First-principles data

PBEsol predicts that Mg4Zn2S3Se3 (P3m1) has a Debye temperature from elastic constants of 277.5 K. r2SCAN gives BiGaO$_4$ (No. 65) a ρ of 8.021 g/cc, an average nearest-neighbour interatomic distance of 2.004 Å, an a-axis lattice constant of 6.566 Å, a lattice parameter b of 6.696 Å, a lattice constant c of 3.227 Å and a mean bond length between the Ga site and its 6 nearest neighbours of 2.002 Å. HSE06 predicts that AgLaSe$_4$Sr$_2$ (No. 10) has a lowest optical-branch frequency at the BZ center (negative for an imaginary mode) of -26.26 1/cm. LDA gives CdS$_3$Zn$_2$ (No. 156) (+2.4% biaxial strain in the (11-20) plane) a volume per atom of 20.7 Å3/atom. r2SCAN gives Nb2TiSiC4 (P3m1) (+4.5% shear strain between [1-100] and [0001]) a lowest optical-branch frequency at the BZ center (negative for an imaginary mode) of 84.94 1/cm. HSE12s predicts that CoGe2 (Pnnm) (on the lattice of IrGe2) (remark: doubtful) has a spin polarization near the Fermi level of 99.68 %. DD-RSH-CAM predicts that CdCl$_3$Fr (No. 221) has a calculated bandgap energy of 4.79 eV. HSE06+BSE gives AlF$_5$K$_2$ (No. 123) a lowest direct exciton binding energy of 1.941 eV and a refractive index at 589 nm including excitonic effects of 1.415.